Ba5CrN5 [C2/m], Cs substituting for Ba (site 2 of 4), 1 in 20 | optPBE-vdW | net spin magnetisation per cell 0.998 μ_B | max. atomic spin moment ms 0.026 μ_B
orthorhombic BaSi₂, Cu_Si (site 2 of 3), on 1 of 16 sublattice sites | r2SCAN+rVV10 (remark: doubtful) | net spin magnetisation per cell 0.333 μ_B | max. atomic spin moment ms 0.025 μ_B
PdAg₂F₅ [P1̄], Va_F⁰ (site 3 of 3), supercell size: 32 atoms | GGA-PBEsol | net spin magnetisation per cell 1 μ_B | max. atomic spin moment ms 0.363 μ_B
BaHSI [P6₃mc], Va_H⁰, supercell size: 32 atoms | PBEsol+SOC | net spin magnetisation per cell 0.995 μ_B | largest magnitude of the atomic orbital moment μL 0.005 μ_B
Sn3F8 [P21/c], As substituting for Sn (6-fold site), 1 in 12 | rVV10 (remark: doubtful: the cell isn't fully relaxed) | net spin magnetisation per cell 1 μ_B | max. atomic spin moment ms 0.214 μ_B
hexagonal LaBr3 [P63/m], O substituting for Br, 16.7% O | GGA-PBEsol | net spin magnetisation per cell 1 μ_B | max. atomic spin moment ms 0.374 μ_B
BeLa3CrS7 [P63], neutral S vacancy (site 2 of 3), 24-atom cell | TM (remark: not the ground state) | net spin magnetisation per cell 8 μ_B | max. atomic spin moment ms 3.438 μ_B
full-Heusler ZrFe₂Si, Bi_Si, on 1 of 8 sublattice sites | r²SCAN (remark: doubtful) | net spin magnetisation per cell 1 μ_B | max. atomic spin moment ms 0.325 μ_B
Rb₂AuCl [R3̄m], S_Cl, on 1 of 7 sublattice sites | GGA-PBEsol | net spin magnetisation per cell 0.999 μ_B
CaAg₂O₄ [I4₁/a], Pd_Ag, on 1 of 8 sublattice sites | r²SCAN | net spin magnetisation per cell 1 μ_B | max. atomic spin moment ms 0.450 μ_B
K₂PdF₃Cl [Amm2], Ag_Pd, on 1 of 4 sublattice sites | GGA-PBEsol | net spin magnetisation per cell 1 μ_B | max. atomic spin moment ms 0.458 μ_B
CdHgC₄N₄S₄ [I4̄], P_S, 8.33% P substitution | r²SCAN | net spin magnetisation per cell 1 μ_B | max. atomic spin moment ms 0.227 μ_B
litharge (PbO), Ru_Pb, on 1 of 16 sublattice sites | r2SCAN+rVV10 | net spin magnetisation per cell 2.005 μ_B
Cs₂NaMnH₆ [P3̄m1], Va_Cs⁰, supercell size: 30 atoms | AM05 | net spin magnetisation per cell 7 μ_B | max. atomic spin moment ms 2.256 μ_B
CaZrSi₂O₇ [C2], Ga_Si, on 1 of 6 sublattice sites | GGA-PBEsol | net spin magnetisation per cell 1 μ_B | max. atomic spin moment ms 0.190 μ_B
MgCdZn₄O₆ [P3], Va_Zn⁰ (site 2 of 2), supercell size: 36 atoms | r2SCAN+D4 | net spin magnetisation per cell 2 μ_B | max. atomic spin moment ms 0.325 μ_B
Ca₂NbN₃ [Cmc2₁], C_N (5-fold site), 5.56% C substitution | r²SCAN | net spin magnetisation per cell 1 μ_B | max. atomic spin moment ms 0.473 μ_B
LiCa₂TcH₆ [Fm3̄m], Va_H⁰, supercell size: 40 atoms | GGA-PBEsol | net spin magnetisation per cell 1 μ_B | max. atomic spin moment ms 0.096 μ_B
Al₆As₅Sb [P3m1], Ti_Al (site 6 of 6), on 1 of 24 sublattice sites | r2SCAN+D3(BJ) | net spin magnetisation per cell 1 μ_B | max. atomic spin moment ms 0.777 μ_B
Ba₆PtS₅ [C2/m], Va_Ba⁰ (site 2 of 2), supercell size: 36 atoms | GGA-PBEsol | net spin magnetisation per cell 1.995 μ_B | max. atomic spin moment ms 0.251 μ_B
Föppl-structure LiO, Hf_Li (site 2 of 2), on 1 of 16 sublattice sites | LDA | net spin magnetisation per cell 3 μ_B | max. atomic spin moment ms 0.312 μ_B
ZnIn2S4, neutral Zn vacancy in a sheet, 28-atom cell | BLYP (remark: doubtful: the moment doesn't fit the electron count, so bands are partly filled on this k-mesh) | net spin magnetisation per cell 1.787 μ_B | max. atomic spin moment ms 0.334 μ_B
cubic BaSnO₃, Lu_Sn, on 1 of 8 sublattice sites | r2SCAN+rVV10 (remark: doubtful) | net spin magnetisation per cell 0.323 μ_B | max. atomic spin moment ms 0.026 μ_B
La₂PdZnO₆ [R3̄], Pd_La⁰, supercell size: 30 atoms | GGA-PBEsol | net spin magnetisation per cell 1 μ_B | max. atomic spin moment ms 0.472 μ_B